Simulation summary

We ran r²SCAN on LiScTe$_2$ in R$\bar{3}$m and found that its total magnetic moment per atom is 0.00 μB per atom. We ran r²SCAN on Tc$_3$Mn$_4$Os in Pm (remark: the magnetic order is undecided) and found that its total magnetic moment per atom is 0.00 μB per atom. We ran r²SCAN on MnPdBe in P4/mmm and found that its total magnetic moment per atom is 0.00 μB per atom. When CuInO3 in R3c is calculated with r²SCAN+U, the total magnetic moment per atom is 0.00 μB per atom. When Mg$_3$NiSb in R3m is calculated with r²SCAN+rVV10 (remark: the magnetic order is undecided), the total magnetic moment per atom is 0.03 μB per atom. As measured, HfFe2 (MgCu2 type, Fd-3m) has a saturation moment per atom of 0.973 μB. We ran r²SCAN on hexagonal Laves phase HfFe$_2$ and found that its total magnetic moment per atom is 1.23 μB per atom. We ran r²SCAN on Fe$_7$Pt$_4$Ga in Pmmm and found that its total magnetic moment per atom is 1.84 μB per atom. When NiTiB$_6$N$_6$F$_6$ in P312 is calculated with r²SCAN (remark: the magnetic order is undecided), the total magnetic moment per atom is 0.10 μB per atom. We ran r²SCAN on cubic thorium(IV) oxide and found that its total magnetic moment per atom is 0.00 μB per atom. When trirutile Al$_2$TeO$_6$ is calculated with HSE06, the total magnetic moment per atom is 0.00 μB per atom. When TiTaN$_3$ in Pcca is calculated with r²SCAN, the total magnetic moment per atom is 0.00 μB per atom. When Zn$_3$AlAs$_3$ in P4$_2$/nmc is calculated with r²SCAN+rVV10, the total magnetic moment per atom is 0.00 μB per atom.